Simulation summary

| formula | symmetry | functional | remark | formation enthalpy [eV atom⁻¹] |
|---|---|---|---|---|
| SrAs3 | No. 12 | DFT-r2SCAN | - | -0.71 |
| LiAu | No. 51 | DFT-PBEsol | - | -0.50 |
| CGe2Si2 | No. 44 | DFT-HSE06 | - | 0.39 |
| AgAuMg2 | No. 225 | DFT-HSE06 | doubtful: it includes the strain energy of another functional's geometry | -0.44 |
| Nb5Ni | P4/mmm | DFT-HSE06 | - | 0.01 |
| AlAuSeS | No. 2 | WC | doubtful: it includes the strain energy of another functional's geometry | -0.59 |
| Al3Pd2CuZr3 | No. 189 | DFT-r2SCAN | - | -0.68 |
| MgCa2NAs | No. 123 | DFT (LDA) | - | -1.33 |
| CuPt3Ca2 | No. 166 | optB86b-vdW | - | -0.84 |
| RbGaTe2 | I4/mcm | PET-OMAD-S (machine-learned potential) | - | -0.66 |
| Ba3MoO6 | R-3 | mBEEF | - | -2.83 |
| ordered NdNiGe0.5Si0.5 | No. 187 | DFT-r2SCAN | - | -0.73 |
| Ba2Bi2O7 | Imma | TM | doubtful: it includes the strain energy of another functional's geometry | -1.80 |
| Ag2AuPd5 | No. 10 | DFT-HSE06 | - | -0.09 |
| CaPd2As3P | Imm2 | DFT-PBEsol | - | -0.41 |
| KCsPF6 | No. 156 | MS-PBEl | - | -2.35 |
| MnNbTa | No. 74 | DFT-r2SCAN | - | 0.06 |
| La2RuPtSi6 | Amm2 | PET-OMat-S (machine-learned potential) | - | -0.79 |
| La2Pd2Ge | Immm | DFT-PBEsol | - | -0.87 |
| TiCs2Br4Cl2 | No. 139 | PET-OMAD-S+D3(BJ) (machine-learned potential) | - | -1.88 |
| PdIn7Au4 | No. 215 | r²SCAN+SOC | - | -0.28 |
| KNa5H4F2 | Cm | r²SCAN+D3(BJ) | doubtful: it includes the strain energy of another functional's geometry | -1.18 |
| Cd2Mg2SeTe3 | R3m | MS1 | - | -0.77 |
| Ni3W | No. 223 | MS1 | - | -0.04 |
| OsLuH6 | No. 166 | SCAN+rVV10 | - | -0.17 |
| ZrAuInCl6 | No. 156 | SevenNet-l3i5 (machine-learned potential) | doubtful: it relaxed to a cell whose proportions differ from the given one's by over 8% | -1.20 |
| AgHf3 | No. 123 | optPBE-vdW | - | -0.06 |
| Zr4Au | I4/mmm | r²SCAN+SOC | - | -0.26 |
| AuYP2 | No. 119 | SevenNet-0 (machine-learned potential) | - | -0.79 |
| YIrP2 | I-4m2 | TM | - | -0.99 |
| CaZnO2 | P3121 | BEEF-vdW | - | -2.20 |
| ordered Mo2Sn0.5Ge0.5C | No. 187 | DFT-HSE06 | doubtful: it includes the strain energy of another functional's geometry | -0.03 |